Simulation summary

(3 NH2 + NH3)/GaN(0001) with one adsorbate atop every surface Ga, band of the umbrella of NH3 bonded to Ga (3 modes per cell), cell area 1.0 nm² by r²SCAN+rVV10 (remark: the slab has an unscreened polarization field) → harmonic wavenumber of the band's lowest mode 1262 cm-1, harmonic wavenumber of the band's highest mode 1271 cm-1, harmonic wavenumber (as seen by a field normal to the surface) 1271 cm-1, harmonic wavenumber (as seen by a field parallel to the surface) 1262 cm-1
otherwise H-covered Si(110), band of the bend of SiH bonded to three Si (4 modes per cell) at the reacting site before the step BH3(g) → BH2* + H* (at two bonded surface atoms (bare Si and bare Si)), 1.3 nm² cell by r²SCAN+rVV10 → harmonic wavenumber of the band's lowest mode 616 cm-1, harmonic wavenumber of the band's highest mode 641 cm-1
a-HfO2 terminated by OH at an areal density of 6.7 nm⁻², band of the bend of OH bonded to two Hf (the 4th highest in wavenumber of 5 such; 2 modes per cell), cell area 1.2 nm² by r²SCAN+rVV10 (remark: such values missed their lab check in r2SCAN+rVV10; one small patch, and a learned potential made the glass) → harmonic wavenumber of the band's lowest mode 719 cm-1, harmonic wavenumber of the band's highest mode 739 cm-1, harmonic wavenumber (as seen by a field normal to the surface) 723 cm-1, harmonic wavenumber (as seen by a field parallel to the surface) 737 cm-1
β-Si3N4(0001) with 6.0 NH2 and 6.0 NH per nm², band of the antisymmetric deformation of CH3 bonded to C (mixed with the antisymmetric deformation of CH3 bonded to N; scissor of CH2 bonded to C and N; 7 modes per cell) at the reacting site after the step N-H* + Hf(NEtMe)4 → N-Hf(NEtMe)3* + HNEtMe, 1.5 nm² cell by r²SCAN+rVV10 (remark: such values missed their lab check in r2SCAN+rVV10; the product may have lower forms) → harmonic wavenumber of the band's lowest mode 1466 cm-1, harmonic wavenumber of the band's highest mode 1499 cm-1, harmonic wavenumber (as seen by a field normal to the surface) 1488 cm-1, harmonic wavenumber (as seen by a field parallel to the surface) 1479 cm-1
(3 OH + H2O)/AlN(0001) with one adsorbate atop every surface Al, band of the O-H stretch of OH bonded to Al (2 modes per cell), cell area 1.0 nm² by r²SCAN+rVV10 (remark: the slab has an unscreened polarization field; noisy force constants) → harmonic wavenumber of the band's lowest mode 3775 cm-1, harmonic wavenumber of the band's highest mode 3796 cm-1
α-cristobalite SiO2(101) with 4.9 single silanols per nm², band of the bend of CH bonded to two C and Ru (mixed with the skeletal bend at CH bonded to two C and Ru; the 5th highest in wavenumber of 5 such; 6 modes per cell) at the reacting site after the step O-H* + Ru(EtCp)(dmpd) → O-Ru(EtCp)* + Hdmpd (dmpd = 2,4-dimethylpentadienyl), 1.6 nm² cell by r²SCAN+rVV10 (remark: such values missed their lab check in r2SCAN+rVV10; the product may have lower forms) → harmonic wavenumber of the band's lowest mode 823 cm-1, harmonic wavenumber of the band's highest mode 909 cm-1
hydroxylated α-Al2O3(0001) surface with 15.3 bridging OH groups per nm², band of the bend of OH bonded to two Al (the 2nd highest in wavenumber of 3 such; 2 modes per cell) at the reacting site before the step O-H* + HfI4 → O-HfI3* + HI, cell area 1.4 nm² by r²SCAN+rVV10 (remark: such values missed their lab check in r2SCAN+rVV10; less sure, as it couples to atoms that were held) → harmonic wavenumber of the band's lowest mode 804 cm-1, harmonic wavenumber of the band's highest mode 811 cm-1
hydroxylated wurtzite ZnO(0001) surface at a bridging OH coverage of 5.6 nm⁻², band of the antisymmetric C-H stretch of CH3 bonded to Si (6 modes per cell) at the reacting site after the step O-H* + SiMe3(NMe2) → O-SiMe3* + HNMe2, cell area 1.1 nm² by r²SCAN+rVV10 (remark: such values missed their lab check in r2SCAN+rVV10; the slab has an unscreened polarization field; the product may have lower forms) → harmonic wavenumber of the band's lowest mode 3056 cm-1, harmonic wavenumber of the band's highest mode 3094 cm-1, harmonic wavenumber (as seen by a field normal to the surface) 3084 cm-1, harmonic wavenumber (as seen by a field parallel to the surface) 3078 cm-1
H/Si0.5Ge0.5(100)-(2×1) with two H per dimer (one on each atom), band of the bend of GeH bonded to Ge and two Si (2 modes per cell) at the reacting site before the step Si-H* + Hf(NMe2)4 → Si-Hf(NMe2)3* + HNMe2, cell area 1.2 nm² by r²SCAN+rVV10 (remark: one random arrangement of the alloy) → harmonic wavenumber of the band's lowest mode 558 cm-1, harmonic wavenumber of the band's highest mode 568 cm-1
fully passivated Ge(100)-2×1 with one OH on each dimer atom along one side of the row and one H on each along the other, band of the bend of OH bonded to Ge (4 modes per cell) at the reacting site before the step O-H* + SiMe3(NMe2) → O-SiMe3* + HNMe2, cell area 1.3 nm² by r²SCAN+rVV10 → harmonic wavenumber of the band's lowest mode 927 cm-1, harmonic wavenumber of the band's highest mode 949 cm-1
hydroxylated MgO(111), with 13.1 bridging OH per nm², band of the antisymmetric C-H stretch of CH3 bonded to Si (6 modes per cell) at the reacting site after the step O-H* + SiMe3(NMe2) → O-SiMe3* + HNMe2, cell area 0.9 nm² by r²SCAN+rVV10 (remark: such values missed their lab check in r2SCAN+rVV10; the product may have lower forms) → harmonic wavenumber of the band's lowest mode 3068 cm-1, harmonic wavenumber of the band's highest mode 3080 cm-1
hydroxylated monoclinic ZrO2(-111), with 4.5 bridging OH per nm², band of the bend of OH bonded to two Zr (the lower in wavenumber of 2 such; 2 modes per cell) at the reacting site after the step O-H* + HfCl4 → O-HfCl3* + HCl, 1.3 nm² cell by r²SCAN+rVV10 (remark: such values missed their lab check in r2SCAN+rVV10; the product may have lower forms) → harmonic wavenumber of the band's lowest mode 700 cm-1, harmonic wavenumber of the band's highest mode 728 cm-1, harmonic wavenumber (as seen by a field normal to the surface) 725 cm-1, harmonic wavenumber (as seen by a field parallel to the surface) 718 cm-1